Computed values

formula	space group	case	theory	result
KGaSe₂	C2/c	(001)-plane biaxial strain: +1.6%	PBEsol	strain energy 1.163 meV/atom; mean in-plane stress σ∥ (positive = tensile) 0.379 GPa
Ga₂At₃	I4₁/amd	(110)-plane biaxial strain: -0.75%	r2SCAN	a 6.689 Å; lattice parameter c 16.80 Å; ρ 6.802 g/cm^3; mean NN distance 3.351 Å; shortest center-to-vertex distance in the At coordination polyhedron 3.336 Å; maximum distance from At to its first-shell neighbors 3.436 Å